DFT results

Within DFT (r2SCAN), PtIr2 in P-3m1 is found to have a cell volume per atom of 14.6 A^3/atom.
NaAgHgGeSSe3 in P1 (+2% biaxial strain in the (010) plane) was studied in DFT-PBEsol, where its ΔE vs. the undeformed cell equals 1.813 meV per atom and its mean biaxial stress (tension positive) equals 0.580 GPa.